Simulation summary

compound & symmetry & theory & remark & formation enthalpy [eV per atom] & experiment \\
\hline
monoclinic Hf$_2$TiIrSi$_4$ & Pm & PBEsol & - & -0.7 & - \\
Cs5Cd2As3 & I4/mmm & PET-OMat-S (machine-learned potential) & - & -0.2 & - \\
rhombohedral BaAl$_2$ZrO$_6$ & R32 & PBE & - & -2.8 & - \\
Ba2ZrSnO6 & Fm-3m & PBEsol & - & -2.9 & - \\
rhombohedral In$_2$Ga$_3$P$_5$ & R3m & PBEsol & - & -0.3 & - \\
TiTaAl4 & F222 & PET-OMat-S (machine-learned potential) & - & -0.2 & - \\
Sc2AlN3 & P-3m1 & PBEsol & - & -1.8 & - \\
tetragonal Sr$_2$ZrTiO$_6$ & P4/mbm & PBE+D2 & doubtful: it includes the strain energy of another functional's geometry & -3.4 & - \\
monoclinic Al$_2$SiO$_5$ & C2/c & r2SCAN+D3(BJ) & doubtful: it includes the strain energy of another functional's geometry & -3.2 & Al2SiO5 (sillimanite, Pnma): formation enthalpy -2573.6 kJ/mol (298.15 K) \\
cubic FeNi & Pm$\bar{3}$m & r2SCAN & doubtful: it includes the strain energy of another functional's geometry & 0.0 & - \\
tetragonal Cs$_2$SiBrI$_5$ & I4mm & PET-OMAD-S (machine-learned potential) & - & -1.1 & - \\
orthorhombic Sr$_3$HfPb$_2$O$_9$ & Cmmm & r2SCAN & - & -2.5 & - \\